Calculations on the (0 1 0) surface of O<sub>2</sub>Rb (space group C2/c) (9.0 Å slab) with r2SCAN yield a calculated band-gap energy of 0.00 eV.

Calculations on the (110) surface of Hf3Mn2Pd (space group P4/mmm) (4.5 Å film) with r2SCAN+rVV10 yield a calculated band-gap energy of 0.00 eV.